Calculations on tetragonal InBSb2 in P-4m2 (ε_[001] = +1.5%, uniaxial) with r²SCAN yield a lattice constant a of 4.076 Å, a c lattice constant of 6.284 Å, a ρ of 5.870 g/cc, a nearest-neighbor distance averaged over all atoms of 2.490 Å, a smallest first-neighbour distance of boron of 2.395 Å and a longest center-to-vertex distance in the B coordination polyhedron of 2.395 Å. With r²SCAN, we obtain for orthorhombic YSc2InN4 in Pmm2 (+1% biaxial strain parallel to (001)) a lattice constant a of 3.324 Å, a cell length b of 4.708 Å, a c lattice constant of 6.536 Å, a ρ of 5.677 g/cc, a nearest-neighbor distance averaged over all atoms of 2.290 Å and a smallest first-neighbour distance of indium of 2.351 Å.